r²SCAN + T-matrix gives an interstitial Cl atom in cubic diamond (carbon) (charge -1) (remark: not checked against measurements) a ν<sub>res</sub> for phonon scattering of 7.7 THz. r²SCAN + T-matrix predicts that Al at the C position in 3C-silicon carbide (charge +1, 2 unpaired electrons) (remark: not checked against measurements; the defect's scattering is probably a little low; a weak resonance can come from the cell's size; leaves out scattering by the defect's spin or reorientation; rough, as its electronic state depends on the k-points) has a ν<sub>res</sub> for phonon scattering of 4.9 THz.